First-principles data

| Formula | Space group | Case | measured | Functional | Remark | Result |
|---|---|---|---|---|---|---|
| Sr₂CdSeO₆ | Fm3̄m, No. 225 | lattice fixed to that of Ba₂CdSeO₆ | - | r2SCAN | - | Hill shear modulus 43.01 GPa; aggregate Young's modulus Y (VRH) 112.8 GPa; elastic stiffness constant C11 182.5 GPa; elastic stiffness constant C12 58.61 GPa; elastic stiffness constant C44 33.57 GPa |
| Ru₄NiGe₅ | C2/m, No. 12 | - | - | SevenNet-l3i5 (machine-learned potential) | - | Hill shear modulus 17.51 GPa; aggregate Young's modulus Y (VRH) 51.12 GPa; VRH Poisson's ratio 0.460; longitudinal sound velocity v_l (polycrystalline) 4.881 km/s; polycrystalline shear wave velocity 1.326 km/s; θ_D from elastic constants 187.9 K |
| Cd₅OSe₄ | I4̄m2, No. 119 | - | - | MACE-MPA-0 (machine-learned potential) | - | Hill shear modulus 12.81 GPa; aggregate Young's modulus Y (VRH) 35.15 GPa; elastic stiffness constant C11 72.25 GPa; elastic stiffness constant C12 28.85 GPa; elastic stiffness constant C13 40.45 GPa; elastic stiffness constant C33 49.86 GPa |
| CsAgC₂ | P4₂/mmc, No. 131 | - | - | PBEsol | - | Hill shear modulus 11.03 GPa; aggregate Young's modulus Y (VRH) 28.76 GPa; elastic stiffness constant C11 140.8 GPa; elastic stiffness constant C12 4.32 GPa; elastic stiffness constant C13 6.54 GPa |
| CdMg5Te6 | P3m1 | - | - | PBEsol | - | Hill shear modulus 12.06 GPa; aggregate Young's modulus Y (VRH) 32.66 GPa; elastic stiffness constant C11 57.01 GPa; elastic stiffness constant C12 29.42 GPa; elastic stiffness constant C13 25.87 GPa |
| InAsO₄ (indium orthoarsenate) | P2₁/c, No. 14 | - | - | r2SCAN | - | Hill shear modulus 105.4 GPa; aggregate Young's modulus Y (VRH) 268.4 GPa; VRH Poisson's ratio 0.273; longitudinal sound velocity v_l (polycrystalline) 7.203 km/s; polycrystalline shear wave velocity 4.024 km/s |
| MgNi₂O₃ | C2/c, No. 15 | - | - | MACE-MPA-0 (machine-learned potential) | not the ground state | Hill shear modulus 97.80 GPa; aggregate Young's modulus Y (VRH) 244.3 GPa; ω_max(Γ) of the simulation cell 473.0 1/cm; energy relative to the ordered Immm structure -6.909 meV atom⁻¹; VRH Poisson's ratio 0.249; longitudinal sound velocity v_l (polycrystalline) 7.329 km/s |
| ordered Mg₀.₅Cd₀.₅S | Amm2, No. 38 | - | - | PET-MAD-S 1.6 (machine-learned potential) | - | Hill shear modulus 13.66 GPa; aggregate Young's modulus Y (VRH) 35.83 GPa; VRH Poisson's ratio 0.311; longitudinal sound velocity v_l (polycrystalline) 3.872 km/s; polycrystalline shear wave velocity 2.027 km/s; θ_D from elastic constants 230.6 K |
| CuInTe₂ (copper indium ditelluride) | I4̄2d, No. 122 | - | Young's modulus = 64 GPa (chalcopyrite, ultrasound) | PET-OMAD-S+D3(BJ) (machine-learned potential) | - | Hill shear modulus 17.76 GPa; aggregate Young's modulus Y (VRH) 48.08 GPa; elastic stiffness constant C11 68.05 GPa; elastic stiffness constant C12 47.93 GPa; elastic stiffness constant C13 47.85 GPa; elastic stiffness constant C33 68.22 GPa |
| V₅Al₄ | I4/mmm, No. 139 | - | - | MACE-MPA-0 (machine-learned potential) | - | Hill shear modulus 53.21 GPa; aggregate Young's modulus Y (VRH) 138.6 GPa; elastic stiffness constant C11 193.4 GPa; elastic stiffness constant C12 80.48 GPa; elastic stiffness constant C13 102.8 GPa; elastic stiffness constant C33 119.7 GPa |
| Y₂TaCo₂ | Immm, No. 71 | - | - | SevenNet-0 (machine-learned potential) | - | Hill shear modulus 23.25 GPa; aggregate Young's modulus Y (VRH) 64.98 GPa; VRH Poisson's ratio 0.397; longitudinal sound velocity v_l (polycrystalline) 4.066 km/s; polycrystalline shear wave velocity 1.679 km/s; θ_D from elastic constants 211.3 K |
| NiCo₆Pt | P6̄m2, No. 187 | - | - | MACE-MPA-0 (machine-learned potential) | - | Hill shear modulus 101.1 GPa; aggregate Young's modulus Y (VRH) 263.1 GPa; elastic stiffness constant C11 377.0 GPa; elastic stiffness constant C12 161.4 GPa; elastic stiffness constant C13 128.3 GPa; elastic stiffness constant C33 401.2 GPa |
| DyFe₃B₂ | P6/mmm, No. 191 | - | - | PET-OMat-S (machine-learned potential) | - | Hill shear modulus 78.67 GPa; aggregate Young's modulus Y (VRH) 205.9 GPa; elastic stiffness constant C11 282.0 GPa; elastic stiffness constant C12 139.3 GPa; elastic stiffness constant C13 146.0 GPa; elastic stiffness constant C33 204.8 GPa |
| RuF₂Cl₂ | Cmmm, No. 65 | lattice fixed to that of RuF₂Br₂ | - | rVV10 | - | Hill shear modulus 8.66 GPa; aggregate Young's modulus Y (VRH) 19.97 GPa; highest spin magnetic moment among all atomic sites 1.213 μ_B; VRH Poisson's ratio 0.153 |
| ordered In₀.₂Sc₀.₈N | R3̄m, No. 166 | - | - | PET-OMat-S (machine-learned potential) | - | Hill shear modulus 124.4 GPa; aggregate Young's modulus Y (VRH) 305.3 GPa; elastic stiffness constant C11 376.9 GPa; elastic stiffness constant C12 100.4 GPa; elastic stiffness constant C13 88.32 GPa; elastic stiffness constant C33 371.8 GPa |
| Zn₃N₂ (trizinc dinitride) | R3̄c, No. 167 | - | - | PET-OMat-S (machine-learned potential) | - | Hill shear modulus 36.28 GPa; aggregate Young's modulus Y (VRH) 99.83 GPa; elastic stiffness constant C11 227.9 GPa; elastic stiffness constant C12 101.2 GPa; elastic stiffness constant C13 99.80 GPa; elastic stiffness constant C33 164.4 GPa |
| TaNb2WC4 | R3m | - | - | PET-OMAD-S (machine-learned potential) | - | Hill shear modulus 142.9 GPa; aggregate Young's modulus Y (VRH) 370.0 GPa; elastic stiffness constant C11 480.7 GPa; elastic stiffness constant C12 194.5 GPa; elastic stiffness constant C13 226.2 GPa; elastic stiffness constant C33 443.8 GPa |
| Fe₁₂NiPd₃ | Pm3̄m, No. 221 | - | - | PET-OMat-S (machine-learned potential) | - | Hill shear modulus 48.20 GPa; aggregate Young's modulus Y (VRH) 131.9 GPa; elastic stiffness constant C11 189.8 GPa; elastic stiffness constant C12 155.3 GPa; elastic stiffness constant C44 92.99 GPa; VRH Poisson's ratio 0.368 |
| Mn₂Zr₂CSi₂ | I4/mmm, No. 139 | - | - | r2SCAN | doubtful | Hill shear modulus 94.84 GPa; aggregate Young's modulus Y (VRH) 230.2 GPa; elastic stiffness constant C11 276.4 GPa; elastic stiffness constant C12 85.93 GPa; elastic stiffness constant C13 39.57 GPa; elastic stiffness constant C33 323.9 GPa |
| Fe₇Ni | Fm3̄m, No. 225 | - | - | SevenNet-l3i5 (machine-learned potential) | not the ground state | Hill shear modulus 38.34 GPa; aggregate Young's modulus Y (VRH) 106.2 GPa; elastic stiffness constant C11 164.2 GPa; elastic stiffness constant C12 149.0 GPa; elastic stiffness constant C44 94.48 GPa; VRH Poisson's ratio 0.385 |
| Ag₇Al | Fmmm, No. 69 | - | - | SevenNet-0 (machine-learned potential) | - | Hill shear modulus 15.53 GPa; aggregate Young's modulus Y (VRH) 44.09 GPa; VRH Poisson's ratio 0.419; longitudinal sound velocity v_l (polycrystalline) 3.492 km/s; polycrystalline shear wave velocity 1.300 km/s; θ_D from elastic constants 168.7 K |
| Ca₂MnZnO₂SeS | P3m1, No. 156 | - | - | MACE-MPA-0 (machine-learned potential) | - | Hill shear modulus 29.37 GPa; aggregate Young's modulus Y (VRH) 76.33 GPa; elastic stiffness constant C11 105.9 GPa; elastic stiffness constant C12 44.38 GPa; elastic stiffness constant C13 45.83 GPa; elastic stiffness constant C33 89.36 GPa |
| Ti₃Fe₂Pt | P4/mmm, No. 123 | - | - | EAM (force field) | doubtful: it relaxed to a cell whose proportions differ from the given one's by over 8% | Hill shear modulus 38.39 GPa; aggregate Young's modulus Y (VRH) 105.6 GPa; elastic stiffness constant C11 153.3 GPa; elastic stiffness constant C12 133.9 GPa; elastic stiffness constant C13 134.8 GPa; elastic stiffness constant C33 160.7 GPa |
| LiNbO₃ (lithium metaniobate) | R3m, No. 160 | - | LiNbO3 (R3c): shear modulus = 68 GPa, Young's modulus = 170 GPa | PBEsol | - | Hill shear modulus 32.68 GPa; aggregate Young's modulus Y (VRH) 90.98 GPa; elastic stiffness constant C11 238.2 GPa; elastic stiffness constant C12 126.6 GPa; elastic stiffness constant C13 87.31 GPa |
| PtNi3Cu2 | P-3m1 | - | - | PET-OMat-S (machine-learned potential) | - | Hill shear modulus 76.14 GPa; aggregate Young's modulus Y (VRH) 200.7 GPa; elastic stiffness constant C11 314.5 GPa; elastic stiffness constant C12 124.8 GPa; elastic stiffness constant C13 113.5 GPa; elastic stiffness constant C33 319.8 GPa |
| Ag3BiSe4 | Pc | - | - | MACE-MPA-0 (machine-learned potential) | - | Hill shear modulus 2.59 GPa; aggregate Young's modulus Y (VRH) 7.60 GPa; ω_max(Γ) of the simulation cell 159.7 1/cm; energy relative to the ordered I4̄2m structure 21.43 meV atom⁻¹; VRH Poisson's ratio 0.467; longitudinal sound velocity v_l (polycrystalline) 2.637 km/s |
| SnB₂TiO₆ | R3̄, No. 148 | - | - | MACE-MPA-0 (machine-learned potential) | - | Hill shear modulus 44.39 GPa; aggregate Young's modulus Y (VRH) 117.8 GPa; elastic stiffness constant C11 254.1 GPa; elastic stiffness constant C12 90.73 GPa; elastic stiffness constant C13 78.00 GPa; elastic stiffness constant C33 112.8 GPa |
| NaCdPbSb | F4̄3m, No. 216 | - | - | vdW-DF3-opt2 | - | Hill shear modulus 5.16 GPa; aggregate Young's modulus Y (VRH) 14.72 GPa; elastic stiffness constant C11 36.95 GPa; elastic stiffness constant C12 31.82 GPa; elastic stiffness constant C44 8.21 GPa; VRH Poisson's ratio 0.427 |
| Re₃VS₄Te₄ | R3m, No. 160 | - | - | MACE-MPA-0 (machine-learned potential) | - | Hill shear modulus 33.97 GPa; aggregate Young's modulus Y (VRH) 88.87 GPa; elastic stiffness constant C11 126.2 GPa; elastic stiffness constant C12 57.30 GPa; elastic stiffness constant C13 52.44 GPa; elastic stiffness constant C33 118.3 GPa |
| ScPt₃Ge | P4mm, No. 99 | - | - | PET-OMat-S (machine-learned potential) | - | Hill shear modulus 50.51 GPa; aggregate Young's modulus Y (VRH) 133.1 GPa; elastic stiffness constant C11 191.6 GPa; elastic stiffness constant C12 110.2 GPa; elastic stiffness constant C13 73.92 GPa; elastic stiffness constant C33 199.8 GPa |
| ordered Nb₀.₈Ta₀.₂C | I4/m, No. 87 | - | - | PET-OMat-S (machine-learned potential) | - | Hill shear modulus 159.1 GPa; aggregate Young's modulus Y (VRH) 403.6 GPa; elastic stiffness constant C11 558.4 GPa; elastic stiffness constant C12 175.3 GPa; elastic stiffness constant C13 136.8 GPa; elastic stiffness constant C33 602.0 GPa |
| ScPb₂VO₆ | P4/mmm, No. 123 | - | - | PET-OMat-S (machine-learned potential) | - | Hill shear modulus 51.26 GPa; aggregate Young's modulus Y (VRH) 137.4 GPa; elastic stiffness constant C11 248.5 GPa; elastic stiffness constant C12 88.46 GPa; elastic stiffness constant C13 88.98 GPa; elastic stiffness constant C33 264.2 GPa |